Calculated properties

IrNiGe<sub>2</sub>Si<sub>2</sub> in No. 166 | vdW-DF3-opt1 | density of states N(E) averaged over approximately E<sub>F</sub> ± 0.4 eV 0.329 states/eV per atom
Y<sub>8</sub>BTe<sub>4</sub>S<sub>3</sub> in No. 166, neutral V<sub>Y</sub> center (3-fold site), simulation box of 32 atoms | r2SCAN meta-GGA | density of states N(E) averaged over approximately E<sub>F</sub> ± 0.4 eV 0.337 states/eV per atom